DFT-r2SCAN predicts that monoclinic Ir2CuGa3 (space group #5) has an enthalpy of formation of -0.35 eV per atom.
DFT-r2SCAN gives the (120) facet of orthorhombic Si5O4N4 (space group #29) an E_surf of 2.46 J m-2.
r2SCAN+rVV10 predicts that monoclinic LiInHfTeSe6 (space group #5) has a volumetric mass density of 5.94 g/cc and an E_coh of 3.79 eV per atom.
DFT-PBEsol gives V3Re4N6 (space group P-6m2) an enthalpy of formation of -0.68 eV per atom.
r2SCAN+rVV10 gives YAl3C3 (space group Pnma) a net magnetic moment μ of 0.00 μB per atom.
DFT-r2SCAN predicts that a neutral Ga vacancy in orthorhombic WGaB (space group #63) has a vacancy-induced Δμ_tot of 0.00 μB.
DFT-HSE06 predicts that monoclinic KBi3O3SIF (space group #11) has a calculated minimum direct energy gap of 2.15 eV.
DFT-r2SCAN predicts that orthorhombic LaMgSi (space group #62) has an elastic shear modulus of 36 GPa and a Young's modulus E of 89 GPa.
DFT-r2SCAN predicts that triclinic Zn2Si5O12 (space group #1) has an enthalpy of formation of -2.69 eV per atom.
DFT-r2SCAN predicts that hexagonal CrSi2 has a calculated bandgap energy of 0.57 eV. Experimentally, CrSi2 (P6222) has a band gap of 0.35 eV (C40, single crystal).
r2SCAN+rVV10 predicts that YSn2O3Cl (space group P4/nmm) has an enthalpy of formation of -2.29 eV per atom.
G0W0 from r2SCAN predicts that orthorhombic SnTeO4F2 (space group #60) has a one-shot GW band gap of 4.36 eV.
DFT-HSE06 predicts that Ba2Ga2Se5 (space group Pbca) has a calculated minimum direct energy gap of 2.71 eV and a calculated band gap with SOC of 2.64 eV.
DFT-r2SCAN predicts that the (100) facet of orthorhombic PaHf2O2N3 (space group #63) has an E_surf of 1.25 J m-2.
r2SCAN, over all directions gives NaLi5BeTe4 (space group C2/c) an effective mass of electrons of 0.52 m_0.
DFT-r2SCAN predicts that the (201) facet of monoclinic FeCoGe2 (space group #4) has a WF of 4.72 eV.